DFT results

## YDySm2N4 [P2/m, monoclinic]
r2SCAN shifted to the HSE06 gap results
refractive index n for 589 nm light polarised almost normal to the a–b plane: 2.82
refractive index nb at 589 nm: 2.83
index of refraction at 4° to the a-axis for a wavelength of 589 nm: 2.84

## TaCuO3F [P-1, triclinic]
r2SCAN shifted to the HSE06 gap results
index of refraction at 42° to the a-axis for a wavelength of 589 nm: 1.81
index of refraction at 48° to the a-axis for a wavelength of 589 nm: 1.94
refractive index n for 589 nm light polarised at 6° to the c axis: 2.06

## yellow-phase SnRbI3
r2SCAN+rVV10 shifted to the HSE06 gap results
n (E ∥ a, λ = 589 nm): 2.47
refractive index nb at 589 nm: 2.57
refractive index along the c axis at 589 nm: 2.48

## K3Lu(PO4)2 [P-3]
r2SCAN shifted to the HSE06 gap results
refractive index at 589 nm (E ⊥ c): 1.63
refractive index along the c axis at 589 nm: 1.62

## Cs3(B12H12)I [R-3m]
r2SCAN shifted to the HSE06 gap results
refractive index at 589 nm (E ⊥ c): 1.80
refractive index along the c axis at 589 nm: 1.79

## Ti2Mn2O7 [C2/m, monoclinic]
r2SCAN+U shifted to the HSE06 gap results
refractive index nb at 589 nm: 2.20
refractive index n for 589 nm light polarised at 18° to the c axis: 2.20
index of refraction at 12° to the a-axis for a wavelength of 589 nm: 4.46

## V2FeK3O8 [P-3m1, trigonal]
r2SCAN+U shifted to the HSE06 gap results
refractive index at 589 nm (E ⊥ c): 2.01
refractive index along the c axis at 589 nm: 2.06

## BaSbF7 [P21/c]
r2SCAN shifted to the HSE06 gap results
refractive index n for 589 nm light polarised at 26° to the c axis: 1.49
index of refraction at 28° to the a-axis for a wavelength of 589 nm: 1.50
refractive index nb at 589 nm: 1.50

## Ni2HgF6 [P-31m, trigonal]
r2SCAN+U shifted to the HSE06 gap results
refractive index at 589 nm (E ⊥ c): 1.65
refractive index along the c axis at 589 nm: 1.64

## GaKGeSe3 [Cmcm, orthorhombic]
r2SCAN+rVV10 shifted to the HSE06 gap results
n (E ∥ a, λ = 589 nm): 3.20
refractive index nb at 589 nm: 2.83
refractive index along the c axis at 589 nm: 2.90

## RbBiSnS3 [P21/m]
r2SCAN+rVV10 shifted to the HSE06 gap results
index of refraction at 10° to the a-axis for a wavelength of 589 nm: 2.96
refractive index nb at 589 nm: 3.08
refractive index n for 589 nm light polarised almost normal to the a–b plane: 3.15

## Ag2MgC2O6 [C2/m, monoclinic]
r2SCAN shifted to the HSE06 gap results
refractive index n for 589 nm light polarised at 20° to the c axis: 1.69
refractive index nb at 589 nm: 1.87
index of refraction at 11° to the a-axis for a wavelength of 589 nm: 1.89